Calculated properties

crystal & space group & case & functional & remark & result \\
\hline
Ti$_{6}$N$_{2}$O & #162 & - & r²SCAN & - & density of states within about 0.4 eV of the Fermi level 0.655 states/eV per atom \\
ordered Sb$_{2}$S$_{1.5}$Te$_{1.5}$ & #10 & two-dimensional crystal, layer number N = 1 & LDA & - & electron affinity 5.11 eV \\
(100)-oriented Ru$_{5}$Ir$_{4}$ surface & #139 & 8.0 Å thick film & LDA & - & work function 4.44 eV \\
(100)-oriented ordered In$_{0.25}$Ga$_{0.75}$ surface & #139 & 6.1 Å thick film & HSE06 & - & work function 4.17 eV \\
(101)-oriented Sc$_{3}$Au$_{2}$Cu surface & #123 & 9.4 Å thick film & r2SCAN+SOC & - & density of states within about 0.2 eV of the Fermi level 0.762 states/eV per atom \\
NaBaScSi$_{2}$O$_{7}$ & #11 & O-site H (site 1 of 5), substitution level 1/14 & PBEsol & - & substitution energy 6.79 eV \\
Pd$_{3}$PtSn$_{8}$ & #221 & - & LDA & doubtful & density of states within about 0.4 eV of the Fermi level 0.411 states/eV per atom \\
(001)-oriented ZrTi$_{3}$Nb$_{3}$ surface & #11 & 14.6 Å thick film & HSE06 & - & work function 3.17 eV \\
Ti2TaNbRu2Al10 & I4/mmm & - & optB88-vdW & - & volume 15.6 Å³/atom \\
Ba2Au2SnAs & P-6m2 & - & TM & - & density of states within about 0.2 eV of the Fermi level 0.513 states/eV per atom \\
CoAl6Si2 & P-62m & Ge substituting for Si, 16.7% Ge & r²SCAN & - & lattice constant a 6.557 Å; lattice constant c 3.677 Å; mean distance from the doped site to its 9 nearest neighbours 2.719 Å; change in volume per atom 0.643 % \\
Ta2NbWC4 & P4mm & (110) surface, 4.4 Å film & PBEsol & - & work function 3.64 eV \\
(101)-oriented AgAlSe$_{2}$ surface & #84 & 12.9 Å thick film & HSE06 & - & electron affinity 3.07 eV \\
Ag$_{2}$CuAl & #99 & - & r²SCAN & - & density of states within about 0.2 eV of the Fermi level 0.238 states/eV per atom; mean Fermi velocity 10.60 10⁵ m/s \\
Al$_{4}$AsPSb$_{2}$ & #5 & - & DSH & - & calculated band gap 1.83 eV \\
(100)-oriented ScRu$_{2}$Ga$_{2}$ surface & #127 & 7.0 Å thick film & PBEsol & - & surface energy 2.22 J/m2 \\
rocksaline MgMoN$_{2}$ & - & Mg-site Bi, substitution level 1/8 & rVV10 & doubtful: it includes the strain energy of another functional's geometry & substitution energy 8.04 eV \\
(100)-oriented CoPd$_{3}$ surface & #139 & 3.8 Å thick film & r²SCAN & doubtful: it includes the strain energy of another functional's geometry & surface energy 1.63 J/m2 \\
BaGa2Al4 & - & (110) film, about 9 Å thick (on the ordered crystal's own axes), with In for the outermost Ga & optB88-vdW & - & work function 4.11 eV \\
Ba$_{2}$AgZn$_{3}$Sn$_{4}$ & #115 & neutral Sn-on-Zn antisite defect (4-fold site), supercell size: 30 atoms & r²SCAN & - & density of states within about 0.4 eV of the Fermi level 0.302 states/eV per atom \\
TiIrNi$_{2}$Ge$_{2}$ & #99 & - & optPBE-vdW & - & density of states within about 0.4 eV of the Fermi level 0.976 states/eV per atom \\
ordered Zr$_{0.5}$Ti$_{0.5}$Se$_{2}$ & #10 & Zr-site Sc, substitution level 1/4 & rVV10 & - & density of states within about 0.4 eV of the Fermi level 0.232 states/eV per atom \\
Mn$_{4}$NiPd$_{3}$ & #139 & - & PBEsol & not the ground state & energy of mixing from MnPd and MnNi in the P4/mmm structure 36.87 meV/atom \\
FePt$_{2}$ & - & (10$\bar{1}$0)-oriented film, ~13 Å thick, outermost Fe replaced by Ru & HSE06 & doubtful & work function 5.15 eV \\